trigonal TiGeCSi (P3m1, no. 156), neutral C monovacancy, 36-atom cell, from the pure elements
functional: GGA-PBEsol
formation energy: 0.5 eV

monoclinic Hf<sub>2</sub>TaNbC<sub>4</sub> (C2/m, no. 12), (010)-oriented surface, 8.1 Å film
functional: r²SCAN
remark: doubtful: it includes the strain energy of another functional's geometry
surface energy: 3.5 J/m2

monoclinic NbMoS<sub>4</sub> (C2/m, no. 12), sheet, 1 layer
functional: SevenNet-l3i5 (machine-learned potential)
remark: doubtful: it includes the strain energy of another functional's geometry
formation energy: -0.9 eV/atom

W3NbSe2Te6 (Pm), sheet, 1 layer
functional: PBE+D3(BJ)
cleavage energy: 0.6 J/m2

rhombohedral InAlO<sub>3</sub> (R32, no. 155), neutral Al-on-In antisite, 40-atom cell
functional: RPBE
calculated widest gap near the Fermi level: 2.355 eV
calculated gap between filled and empty levels: 2.355 eV

In3Ga3S2Se4 (Cm)
functional: rev-vdW-DF2
volume: 26 Å³/atom

Al4P3As (R3m), neutral As vacancy, 32-atom cell
functional: r²SCAN
remark: doubtful
net spin moment of the cell: 0.930 μB

MnP<sub>2</sub>SnSe<sub>4</sub>S<sub>2</sub>, sheet
functional: LDA
hole mass (harmonic mean over directions): 0.681 m_e
largest spin moment on one atom: 3.999 μB